First-principles data

With rev-vdW-DF2, we obtain for a sheet of 1T-HfS2 (space group P-3m1) (2 layers) an electron affinity of 5.39 eV.
With DFT (LDA), we obtain for orthorhombic CoFe3(010) (space group Immm) (4.0 Å thick film) (remark: doubtful: it includes the strain energy of another functional's geometry) a surface energy of 2.97 J/m2.